Calculated properties

| Crystal | Symmetry | System | Functional | Remark | Result |
|---|---|---|---|---|---|
| Ga1 Sb3 Se4 Te2 | - | 2D form | WC | doubtful | electron affinity 4.7 eV |
| Ge2 Nb1 Ni1 Si2 | C2, no. 5 | - | DFT (PBE) | - | mean atomic volume 15 Å^3/atom |
| Ge1 Si1 | R-3m, no. 166 | - | PBE+D3 | - | mean atomic volume 22 Å^3/atom |
| N3 Nb1 Ta1 Ti1 | Imm2, no. 44 | -0.5% strain applied along the [010] axis | r2SCAN meta-GGA | - | length of lattice vector a 3.062 Å; cell parameter along the b axis 4.323 Å; length of lattice vector c 9.355 Å; density 9.755 g/cm^3; average distance from each atom to its closest neighbor 2.134 Å; d_min(Ti–first shell) 2.066 Å |